Simulation summary

At the GGA-PBEsol level, BeCdZnMgSe4 in I-4 shows a min. optical phonon freq. at Γ (imag. as negative) of 61.37 cm^-1, an average high-frequency dielectric constant of 6.444 and a static refractive index n(0) averaged over directions of 2.539.
According to GGA-PBEsol, wolframite TaInO4 (shear strain of +2.25% between the [100] and [010] directions) has a min. optical phonon freq. at Γ (imag. as negative) of 104.9 cm^-1, an average high-frequency dielectric constant of 4.950 and a static refractive index n(0) averaged over directions of 2.225.
At the HSE level, Ag3Co in I4/mmm (remark: not the ground state; doubtful: differences from other cells or methods may come from unequal k-meshes, smearings or other settings) shows a min. optical phonon freq. at Γ (imag. as negative) of 101.5 cm^-1.
At the r²SCAN+D3(BJ)-ATM level, KSrRhF6 in P312 shows a min. optical phonon freq. at Γ (imag. as negative) of -63.73 cm^-1, an average high-frequency dielectric constant of 2.289, a static refractive index n(0) averaged over directions of 1.513 and a birefringence Δn (n_e − n_o) of -0.018.